Computed values

Na4Br3Cl (space group Pm-3m) by PBE -> elastic Debye temperature θD 224.3 K
Ba2TiSnO6 (space group Fm-3m) by LDA -> elastic Debye temperature θD 566.8 K